Computed values

## CdGeIn3N5 (C2221, orthorhombic)
r2SCAN results
formation energy per atom: -0.07 eV/atom

## Mg/SiGe(001) stack
r2SCAN with HSE06 band edges results
n-type Schottky barrier: 0.336 eV
p-type Schottky barrier: 0.698 eV

## Sr2Nb5O9(001)/CaO(100) stack
r2SCAN+rVV10 results
remark: this method failed a lab check: work of separation
work of separation: 1.06 J/m2

## cubic ZnS(110)/BaSrTi2O6(110) [perovskite (100)], fit 2
r2SCAN+rVV10 with HSE06 band edges results
Ev(ZnS) - Ev(BaSrTi2O6): 1.71 eV
Ec(ZnS) - Ec(BaSrTi2O6): 1.81 eV

## junction between InAs and Al0.6875Ga0.3125As0.5Sb0.5, strained to InP (001)
HSE06 with spin–orbit coupling results
Ec(Al0.6875Ga0.3125As0.5Sb0.5) - Ec(InAs): 1.21 eV
Ev(InAs) - Ev(Al0.6875Ga0.3125As0.5Sb0.5): 0.0323 eV
calculated Eg(InAs): 0.319 eV
calculated Eg(Al0.6875Ga0.3125As0.5Sb0.5): 1.56 eV

## BaF2(111)/YCuS2(100) stack
r2SCAN+rVV10 results
work of separation: 0.960 J/m2
d_min (film–substrate): 2.16 Å
interfacial dipole shift: -1.58 eV

## YGe(001)/Pd4S(100) stack
r2SCAN+rVV10 results
work of separation: 3.60 J/m2
d_min (film–substrate): 2.42 Å
ΔΦ (YGe relative to Pd4S): -1.80 eV

## Al9O16Pd4 (P-3m1, trigonal)
r2SCAN results
ρ: 5.36 g/cc
energy above the convex hull of competing phases: 83 meV per atom
cohesive energy: 5.84 eV/atom
density of states at the Fermi level: 0.22 per eV per atom

## C49-TiSi2 on BP(001)
r2SCAN results
interfacial energy per unit area (γ_int): 1.20 J/m2

## BiOBr(001)/MoSe2(0001) stack
r2SCAN+rVV10 results
work of separation: 0.259 J/m2
d_min (film–substrate): 3.69 Å
interfacial dipole shift: -0.0202 eV

## ZrGe2(001)/NaCl(100) stack, fit 2
r2SCAN+rVV10 results
d_min (film–substrate): 2.76 Å
interfacial dipole shift: 1.36 eV

## BaMoO3(111)/Hf(0001) stack
r2SCAN+rVV10 results
work of separation: 3.42 J/m2
d_min (film–substrate): 2.12 Å
ΔΦ (BaMoO3 relative to Hf): -0.459 eV

## Ca2GeO4(100)/SrO2(001) stack
r2SCAN+rVV10 results
work of separation: 0.704 J/m2
d_min (film–substrate): 2.19 Å
interfacial dipole shift: -0.568 eV

## DyCl3(001)/Li3TaO4(001)
r2SCAN+rVV10 with HSE06 band edges results
remark: 4f levels left out
Ev(DyCl3) - Ev(Li3TaO4): -1.23 eV
Ec(DyCl3) - Ec(Li3TaO4): -2.60 eV

## MnAl(001)/CaS(100) stack
r2SCAN+rVV10 results
d_min (film–substrate): 2.65 Å
interfacial dipole shift: 2.13 eV

## Cu3Al(100)/CaF2(111) stack
r2SCAN+rVV10 results
remark: this method failed a lab check: work of separation
work of separation: 0.504 J/m2

## InAs/In0.1875Al0.8125As0.4375Sb0.5625 on In0.75Al0.25As(001)
HSE06 with spin–orbit coupling results
Ec(In0.1875Al0.8125As0.4375Sb0.5625) - Ec(InAs): 1.23 eV
Ev(InAs) - Ev(In0.1875Al0.8125As0.4375Sb0.5625): -0.0377 eV
calculated Eg(InAs): 0.316 eV
calculated Eg(In0.1875Al0.8125As0.4375Sb0.5625): 1.51 eV

## NaF(100)/Mg2Sn(111) stack, fit 3
r2SCAN+rVV10 results
work of separation: 0.443 J/m2
d_min (film–substrate): 2.04 Å
interfacial dipole shift: -1.70 eV

## Pm-3m ZrRu(110) on R3m RbIO3(11-20)
r2SCAN+rVV10 results
remark: this method failed a lab check: work of separation
work of separation: 3.35 J/m2

## In(101)/CuInSe2(101) stack
r2SCAN+rVV10 results
d_min (film–substrate): 2.77 Å
interfacial dipole shift: -0.906 eV

## Pm-3m Ba3SnO(100) on Pm-3n Mo3Ge(100)
r2SCAN+rVV10 results
work of separation: 1.85 J/m2
d_min (film–substrate): 2.73 Å
ΔΦ (Ba3SnO relative to Mo3Ge): -1.12 eV

## film of Sn(100) on Mo2N(100)
r2SCAN+rVV10 results
work of separation: 2.10 J/m2
Young–Dupré contact angle: 0 degrees
interfacial spacing d: 2.39 Å

## GaIr5Ti2 (P4/mmm, tetragonal), partner: Cu(001), face: (0 0 1)
a learned potential, on a structure that it relaxed and DFT didn't results
ML force field W_adh for the interface with Cu(001) (MLFF-optimised structure, not re-optimised by DFT): 3.91 J/m2
MLIP wetting ratio with Cu(001) (MLIP-relaxed structure, no DFT relaxation): 1.03

## Pb(100)/BaTiF6(11-20) stack
r2SCAN+rVV10 results
d_min (film–substrate): 2.83 Å
interfacial dipole shift: -0.819 eV